DFT results

## CdI2-type HfS2, B substitutional on Hf
r2SCAN+rVV10 results
distance from the B atom to its nearest neighbour, S (charge +1): 1.83 Å
displacement of the B atom from the lattice site (charge +1): 1.35 Å
distance from the B atom to its nearest neighbour, S (charge -1): 1.84 Å
displacement of the B atom from the lattice site (charge -1): 1.26 Å

## zinc-blende CdS, B in an interstitial position
r2SCAN results
distance from the B atom to its nearest neighbour, S (charge +3): 1.84 Å
distance from the B atom to its nearest neighbour, S (charge +1): 1.66 Å

## 2H-MoS2 in #194, B in an interstitial position
HSE06 results
distance from the B atom to its nearest neighbour, S (charge +3): 1.98 Å
distance from the B atom to its nearest neighbour, S (charge +1): 1.86 Å
distance from the B atom to its nearest neighbour, S (charge -1): 1.70 Å